{"formula": "Ni7Cu4Zn", "sg": "P-1", "xc": "DFT (r2SCAN)", "normalized volume derivative of the magnetic moment, (V/M)(dM/dV)": 3.13, "bulk modulus [GPa]": 188}